Computed values

We ran PET-MAD-S 1.6 (machine-learned potential) on Al3As2InP2 (Cm, no. 8) and found that its G_VRH is 38.54 GPa, its Hill Young's modulus EH is 97.48 GPa, its Poisson's ratio νH in the Hill approximation is 0.265, its empirically estimated Vickers hardness is 5.820 GPa, its longitudinal sound velocity vl (polycrystalline) is 5.713 km s⁻¹ and its speed of sound (shear waves, polycrystal) is 3.232 km s⁻¹.

We ran Stillinger-Weber (force field) on ZnHg3S4 (P63mc) and found that its G_VRH is 21.85 GPa, its Hill Young's modulus EH is 59.21 GPa, its elastic stiffness coefficient c11 is 101.7 GPa, its elastic stiffness coefficient c12 is 54.92 GPa, its elastic stiffness coefficient c13 is 49.99 GPa and its elastic stiffness coefficient c33 is 98.82 GPa.

We ran DFT (PBEsol) on Hg2MgS3 (Cm, no. 8) and found that its G_VRH is 16.15 GPa, its Hill Young's modulus EH is 44.40 GPa, its Poisson's ratio νH in the Hill approximation is 0.375, its longitudinal sound velocity vl (polycrystalline) is 3.687 km s⁻¹, its speed of sound (shear waves, polycrystal) is 1.651 km s⁻¹ and its Debye temperature from elastic wave velocities is 191.3 K.

When Co2CuPt3 (P4/mmm, no. 123) is calculated with EAM (force field), the G_VRH is 61.98 GPa, the Hill Young's modulus EH is 170.0 GPa, the elastic stiffness coefficient c11 is 322.7 GPa, the elastic stiffness coefficient c12 is 153.6 GPa, the elastic stiffness coefficient c13 is 198.9 GPa and the elastic stiffness coefficient c33 is 245.8 GPa.

We ran EAM (force field) on AlCo4CuNi6 (Imm2, no. 44) and found that its G_VRH is 62.92 GPa, its Hill Young's modulus EH is 166.3 GPa, its highest Γ-point phonon frequency of the simulation cell is 333.4 cm-1, its alloy formation enthalpy from the Immm parent compounds Ni6Cu5Al and Ni6Co5Al is 3.165 meV per atom, its Poisson's ratio νH in the Hill approximation is 0.321 and its longitudinal sound velocity vl (polycrystalline) is 5.389 km s⁻¹.

We ran PET-OMAD-S (machine-learned potential) on As3Pd4Sr2 (I-4m2, no. 119) and found that its G_VRH is 31.46 GPa, its Hill Young's modulus EH is 84.76 GPa, its elastic stiffness coefficient c11 is 135.8 GPa, its elastic stiffness coefficient c12 is 58.60 GPa, its elastic stiffness coefficient c13 is 73.74 GPa and its elastic stiffness coefficient c33 is 152.4 GPa.

When IrLaMgSi2 (I-4m2, no. 119) is calculated with MACE-MPA-0 (machine-learned potential), the G_VRH is 61.61 GPa, the Hill Young's modulus EH is 157.4 GPa, the elastic stiffness coefficient c11 is 172.4 GPa, the elastic stiffness coefficient c12 is 75.38 GPa, the elastic stiffness coefficient c13 is 92.94 GPa and the elastic stiffness coefficient c33 is 204.0 GPa.

When Ru4ScZr5 (P4/mmm, no. 123) is calculated with PET-OMat-S (machine-learned potential), the G_VRH is 56.14 GPa, the Hill Young's modulus EH is 145.6 GPa, the elastic stiffness coefficient c11 is 269.8 GPa, the elastic stiffness coefficient c12 is 77.45 GPa, the elastic stiffness coefficient c13 is 75.68 GPa and the elastic stiffness coefficient c33 is 135.4 GPa.